Calculated properties

Calculations on the (010) facet of Ni2 Si2 Ta1 Ti1 (Amm2, No. 38) (5.9 Å thick film) with PET-OMat-S (machine-learned potential) yield a surface energy σ of 2.04 J m-2.
With PET-OMAD-S (machine-learned potential), we obtain for the (11-20) surface of CaLaPt4In2 (P-6m2) (9.2 Å film) a surface energy σ of 1.03 J m-2.
Calculations on the (112̄0) facet of Ag2 Cu3 Pt1 (R3m, No. 160) (8.1 Å thick film) with PET-OMat-S (machine-learned potential) yield a surface energy σ of 1.25 J m-2.
Calculations on the (100) surface of Ta3Mo (I4/mmm) (4.6 Å film) with DFT-LDA (remark: doubtful: it includes the strain energy of another functional's geometry) yield a surface energy σ of 3.02 J m-2.
With DFT-LDA, we obtain for the (001) facet of Mn1 O5 Se2 (C2/c, No. 15) (7.6 Å thick film) (remark: doubtful: it includes the strain energy of another functional's geometry) a surface energy σ of 0.36 J m-2.
Calculations on the (001) surface of Li2Cu2TiS4 (I-42m) (16.8 Å film) with HISS (remark: doubtful: it includes the strain energy of another functional's geometry) yield a surface energy σ of 0.40 J m-2.
Calculations on the (101̄1) facet of Hf2 Mg2 Pt3 (R3̄m, No. 166) (11.7 Å thick film) with HSE06 hybrid DFT (remark: doubtful: it includes the strain energy of another functional's geometry) yield a surface energy σ of 1.81 J m-2.
Calculations on the (11-20) surface of BaLaAu2Sn2 (P-3m1) (7.2 Å film) with r2SCAN meta-GGA yield a surface energy σ of 0.88 J m-2.
Calculations on the (100) facet of Ca1 Cl3 Rb1 (I4/mcm, No. 140) (11.0 Å thick film) with CHGNet 0.3.0 (machine-learned potential) yield a surface energy σ of 0.21 J m-2.
With HSE12s, we obtain for the (101̄1) facet of Ag6 Pd7 (R3̄m, No. 166) (13.3 Å thick film) (remark: doubtful: it includes the strain energy of another functional's geometry) a surface energy σ of 0.99 J m-2.
With DFT (PBEsol), we obtain for the (0001) facet of Cd3 Gd1 (P6₃/mmc, No. 194) (7.4 Å thick film) a surface energy σ of 0.92 J m-2.
With r2SCAN meta-GGA, we obtain for the (010) surface of PtNi2Ag3O6 (C2/m) (4.5 Å film) a surface energy σ of 1.05 J m-2.
With HSEsol, we obtain for the (100) facet of Ge2 Ni1 Sr1 (Cmmm, No. 65) (6.2 Å thick film) (remark: doubtful: it includes the strain energy of another functional's geometry) a surface energy σ of 1.07 J m-2.
With DFT (PBEsol), we obtain for the (101̄1) facet of Al1 Ti3 (P6₃/mmc, No. 194) (6.7 Å thick film) a surface energy σ of 2.27 J m-2.
Calculations on the (100) surface of InGaNSb (Pmn21) (9.6 Å film) with HSE06 hybrid DFT (remark: doubtful: it includes the strain energy of another functional's geometry) yield a surface energy σ of 0.22 J m-2.
With HISS, we obtain for the (110) facet of Ag2 Ba1 Se2 Si1 Te2 (Fmm2, No. 42) (3.6 Å thick film) (remark: doubtful: it includes the strain energy of another functional's geometry) a surface energy σ of 0.23 J m-2.